Calculations on monoclinic Ag2BaSiS3Se in P21 with rSCAN (remark: doubtful: it includes the strain energy of another functional's geometry) yield a formation energy from the elements of -1.02 eV per atom.

With HSE06, we obtain for hexagonal Al2GaLa2Sb in P-6m2 (remark: doubtful: it includes the strain energy of another functional's geometry) a formation energy from the elements of -0.75 eV per atom.

With PBEsol, we obtain for W3FeS4 in P-1 a formation energy from the elements of -0.45 eV per atom.

With optB88-vdW, we obtain for trigonal Ge3S5Te in P3m1 (remark: doubtful: it includes the strain energy of another functional's geometry) a formation energy from the elements of -0.26 eV per atom.

With PBEsol, we obtain for monoclinic Sc4AsSb2Bi in P2/m a formation energy from the elements of -1.01 eV per atom.

With TPSS, we obtain for orthorhombic CoMn5 in Pmmm (remark: doubtful: it includes the strain energy of another functional's geometry) a formation energy from the elements of 0.07 eV per atom.

Calculations on KMgBiI6 in P312 with optB88-vdW yield a formation energy from the elements of -1.44 eV per atom.

With PET-OMat-S (machine-learned potential), we obtain for cubic SnCo2Hf in Pm-3m a formation energy from the elements of -0.27 eV per atom.

With LAK, we obtain for Pb4HgS5 in I4 a formation energy from the elements of -0.61 eV per atom.

Calculations on orthorhombic Al2MgSe4 in Ama2 with HSE06 yield a formation energy from the elements of -1.11 eV per atom.

With LDA, we obtain for tetragonal Zr4HfN5 in I4/mmm a formation energy from the elements of -2.44 eV per atom.

With PBEsol, we obtain for Bi2ScS4I in C2/m a formation energy from the elements of -0.93 eV per atom.

With r2SCAN+D3(BJ), we obtain for Na2UO4 in Cmmm a formation energy from the elements of -2.77 eV per atom. In the lab, Na2UO4 (rhomb) shows a formation enthalpy of -1889.5 kJ/mol, or -2.7976 eV/atom (298 K).

With MACE-MPA-0 (machine-learned potential), we obtain for rhombohedral Hg3Mg2SSe4 in R3m a formation energy from the elements of -0.63 eV per atom.

Calculations on tetragonal Bi3Ba7N2 in I4/mmm with r²SCAN yield a formation energy from the elements of -1.01 eV per atom.

With MS2, we obtain for hexagonal NiSrO3 in P63mc (remark: doubtful: it includes the strain energy of another functional's geometry) a formation energy from the elements of -1.97 eV per atom.